According to PBE, a 2D sheet of W<sub>2</sub>MoTe<sub>2</sub>SSe<sub>3</sub> has an energy of mixing from W2MoS3Se3 and W2MoTe3Se3 as such sheets of 3.329 meV/atom.
At the PET-OMAD-S (machine-learned potential) level, a sheet of W2MoTeS2Se3 shows an energy of mixing from W2MoS3Se3 and W2MoTe3Se3 as such sheets of -0.591 meV/atom.